According to DFT (PBEsol), Ni2Ru3GeSi4 (Amm2) (on the lattice of Co3Ni2GeSi4) has a density of electronic states g(E) within roughly 0.2 eV on either side of the Fermi level of 0.219 states/eV per atom. According to DFT (PBEsol), V3Mo2 (R-3m) has a density of electronic states g(E) within roughly 0.2 eV on either side of the Fermi level of 0.863 states/eV per atom. According to DFT (PBEsol), ordered Ge0.125Si0.875 (R-3m) (+2.4% biaxial strain in the (0001) plane, other dimensions held) has a density of electronic states g(E) within roughly 0.2 eV on either side of the Fermi level of 0.463 states/eV per atom, a strain energy of 13.02 meV per atom and a ⟨σ_∥⟩ (tension positive) of 3.790 GPa. At the mBEEF level, BaSrMgGa2Bi4 (Cm) (remark: doubtful) shows a density of electronic states g(E) within roughly 0.2 eV on either side of the Fermi level of 0.213 states/eV per atom.